Simulation summary

We ran DFT-r2SCAN on Ti4Si (C2/m) (remark: the magnetic order is undecided) and found that its maximum magnetic moment on an individual atom is 0.71 Bohr magnetons, its magnetization is 0.02 T, its absolute DOS spin polarization at EF is 6 % and its ferromagnetic stabilization energy relative to the lowest competing magnetic order is 0.0 meV per magnetic atom.